hydroxylated wurtzite ZnO(0001), with 5.6 bridging OH per nm², surface Zn atom (bonded to H and 3 O; 1.0 Å below the adsorbate-free surface's top heavy atom) beside reacted SiHMe3 (split into C3H9Si (on O) and H (on Zn)), coverage 0.92 per nm² | r2SCAN ΔSCF on r2SCAN+rVV10 geometries (remark: its lab check passed, but had no case like this; the slab has an unscreened polarization field; the slab's own field lowers the top's lines by roughly 0.2 eV against the substrate's; its calibration, in a metal, may not carry over; other products may be lower) | Zn 2p3/2 core-level binding energy (CLBE, from the surface's pre-adsorption vacuum level, aligned to one measured peak): 1023.99 eV